AlHf2TaO8 (space group P2) / r2SCAN meta-GGA / ρ: 8.64 g/cm^3 / signed distance to the hull of all other phases (positive above): 49 meV atom⁻¹ / atomisation energy per atom: 7.37 eV atom⁻¹